DFT results

formula  system  method  remark  desorption energy of the gas-phase product [eV]
SiO2(0001) (α-quartz, 9.7 geminal SiOH/nm²)  etch step (*O)SiF3 + NH3(g) → *OH + SiF3(NH2)(g) (NH3 breaking the last Si-O back bond; once the site has reacted with 1 HF), computational cell spanning 1.44 nm² in the surface plane  r2SCAN+rVV10  not checked against measurements; a better way to the gas may need less  0.85